First-principles data

Formula & Space group & Case & Functional & Remark & Electron affinity χ [eV] \\
\hline
Hg$_{3}$STe$_{2}$ & No. 36 & (010)-oriented surface, 7.7 Å thick film & LDA & - & 4.68 \\
Y$_{2}$CF$_{2}$ & No. 164 & (11-20)-oriented surface, 10.9 Å thick film & HSE03+SOC & - & 1.63 \\
LiMgCl2Br & P21/m & (010) surface, 11.3 Å film & rVV10 & - & 2.67 \\
PbS2 & Pnnm & (100) surface, 10.8 Å film & WC & - & 3.93 \\
Fr$_{2}$MgF$_{4}$ & No. 139 & (100)-oriented surface, 8.4 Å thick film & HSE06 & - & 1.03 \\
Tl$_{2}$HgBr$_{4}$ & No. 12 & (001)-oriented surface, 7.7 Å thick film & AM05 & - & 3.03 \\
BiInF$_{6}$ & No. 148 & (11-20)-oriented surface, 11.7 Å thick film & HSE06 & - & 3.85 \\
Tl3SeF & P21/m & (100) surface, 15.2 Å film & MS0 & - & 3.02 \\
Ga$_{4}$Se$_{3}$S & No. 8 & freestanding sheet, 2 layers thick & LDA & doubtful & 4.34 \\
CsTlZn$_{2}$Sb$_{2}$ & No. 164 & (11-20)-oriented surface, 9.0 Å thick film & HSE06 & - & 2.67 \\
Zr$_{2}$S$_{3}$Se & No. 12 & freestanding sheet, 1L & HSE03 & - & 5.12 \\
MgSb2F8 & C2/m & sheet, 1 layer & SCAN & - & 1.34 \\